First-principles data

formula  case  functional  remark  result
tetragonal CuGaSe<sub>2</sub>(110) on orthorhombic MoO<sub>3</sub>(100)  -  r2SCAN+rVV10  -  work of separation 0.42 J/m²; shortest distance across 1.96 Å; interface dipole -1.46 eV
cubic LaPd<sub>3</sub>(111) on rhombohedral B(10-11)  -  r2SCAN+rVV10  -  shortest distance across 2.13 Å
film of IrO<sub>2</sub> on GaAs(110)  -  r2SCAN with HSE06 band edges  this method failed a lab check: a barrier's change between two contacts on one III–V crystal; this method failed a lab check: a barrier's change between two nitrides or other such compounds on Si or Ge  electron barrier 0.26 eV; hole barrier 0.97 eV
crystalline HfTiN<sub>2</sub>/ZrO<sub>2</sub> gate stack, with 2 O/nm² at the interface  -  r2SCAN with HSE06 band edges  a learned potential made the glass; doubtful  hole barrier 3.888 eV
film of GdSi<sub>2</sub> on Si(100), with Pt segregation  -  r2SCAN with HSE06 band edges  this method failed its lab check; 4f levels left out  electron barrier 0.38 eV; hole barrier 0.74 eV
CuAu(101) bonded to corundum-type In<sub>2</sub>O<sub>3</sub>(0001)  -  r2SCAN+rVV10 with HSE06 band edges  -  electron barrier 0.08 eV
arsenene/SnSe<sub>2</sub> vdW heterojunction  -  r2SCAN+rVV10  -  binding energy 12.38 meV/Å²; spacing 3.561 Å; interface dipole 0.006 eV
film of HfNi<sub>2</sub>Ga on ZnO(000-1)  -  DFT-r2SCAN  -  interface energy -2.23 J/m²
Pb(111) bonded to B-terminated AlB<sub>2</sub>(0001)  -  r2SCAN+rVV10  -  work of separation 1.44 J/m²; work of adhesion (at most twice the metal's surface energy) 0.93 J/m²; contact angle 0 degrees; spacing 2.54 Å
δ-Ni<sub>2</sub>Si(001) on monoclinic As<sub>2</sub>Se<sub>3</sub>(010)  -  r2SCAN+rVV10 with HSE06 band edges  this method failed a lab check: a barrier's change between two metals on one substrate  electron barrier 1.14 eV; hole barrier 0.82 eV
hexagonal WC(10-10) on tetragonal SmSF(001)  -  r2SCAN+rVV10  this method failed a lab check: work of separation  work of separation 1.02 J/m²
Pb(001) bonded to Ca-terminated CaZrO<sub>3</sub>(010)  -  r2SCAN+rVV10 with HSE06 band edges  -  electron barrier 2.23 eV
tetragonal InGaSb<sub>2</sub>(112) [zincblende (110)]/cubic ZrO<sub>2</sub>(110)  -  r2SCAN+rVV10 with HSE06 band edges  -  valence offset (film less substrate) 3.44 eV; conduction offset (film less substrate) -1.44 eV
film of Sc<sub>3</sub>Si<sub>5</sub> on 4H-SiC(000-1)  -  r2SCAN with HSE06 band edges  this method failed its lab check  electron barrier 0.73 eV; hole barrier 2.41 eV
InAlAs<sub>2</sub>/P<sub>0.8</sub>Be<sub>0.2</sub>O<sub>2.2</sub> interface  -  r2SCAN with hybrid band edges  a learned potential made the glass; this method failed its lab check  electron barrier 3.425 eV; hole barrier 4.693 eV
aluminum replacing silicon at the interface between NiSi<sub>2</sub>(110) and Si(110)  1.59×10¹⁴/cm²  DFT-r2SCAN  an idealized interface; this method failed its lab check  energy relative to the main interface site (in place of Si, in the interior of Si) 1.87 eV; energy relative to the main interface site (in place of Si, in the fifth atomic layer of Si) 1.75 eV; energy relative to the main interface site (in place of Si, in the third atomic layer of Si) 1.57 eV; energy relative to the main interface site (in place of Si, in the first atomic layer of Si) 0.78 eV; energy relative to the main interface site (in place of Si, in the first atomic layer of NiSi2) 0.00 eV; energy relative to the main interface site (in place of Si, in the second atomic layer of NiSi2) 0.00 eV
crystalline Ru3Cd on amorphous ZrO2  -  DFT-r2SCAN  a learned potential made the glass; this method failed its lab check  effective work function 4.434 eV
orthorhombic Ru<sub>5</sub>Si<sub>3</sub>(010) on tetragonal Sr<sub>2</sub>TiO<sub>4</sub>(001)  -  r2SCAN+rVV10  this method failed a lab check: work of separation  work of separation 1.75 J/m²
film of Mo<sub>5</sub>Si<sub>3</sub> on Si(111), with B segregation  -  DFT-r2SCAN  -  interface energy 1.36 J/m²
film of Pt<sub>3</sub>Si on 6H-SiC(000-1)  -  DFT-r2SCAN  -  interface energy 0.44 J/m²
crystalline MoWC<sub>2</sub>/HfO<sub>2</sub> gate stack, with 4.5 O/nm² at the interface  -  DFT-r2SCAN  a learned potential made the glass  work function of the parted electrode 5.479 eV
film of MoRh<sub>3</sub> on GaP(100)  -  DFT-r2SCAN  -  interface energy 0.49 J/m²
ML ZrS<sub>3</sub> in contact with PdTe<sub>2</sub>  -  r2SCAN+rVV10  -  unrelaxed work of separation 0.288 J/m²; spacing 3.387 Å; work function of the contact 4.792 eV; change of vacuum level on adding the sheet 0.069 eV
Fm-3m Au(111) on Pnna BiTaO4(010)  -  r2SCAN+rVV10  -  shortest distance across 3.20 Å; interface dipole 0.90 eV